With r2SCAN+D3(BJ), we obtain for a substitutional Sb impurity at the Nb site (Sb_Nb) (site 1 of 2) in Nb3S4 (space group P-3m1, trigonal) (1 in 12) a ΔE_sub of 4.73 eV.
Calculations on a substitutional H impurity at the O site (H_O) (4-fold site) in high-pressure clinoenstatite (MgSiO3) (1 in 24) with DFT (r2SCAN) (remark: doubtful: the cell isn't fully relaxed) yield a ΔE_sub of 7.66 eV.
Calculations on In substituting for Mg in CaMg2Au2 (space group I4/mmm) (1 in 10) with r2SCAN+SOC (remark: doubtful: it includes the strain energy of another functional's geometry) yield a ΔE_sub of 0.13 eV.
Calculations on Li substituting for Pd in Fe2RhPd (space group P4/mmm) (1 in 8) with SevenNet-0 (machine-learned potential) yield a ΔE_sub of -0.13 eV.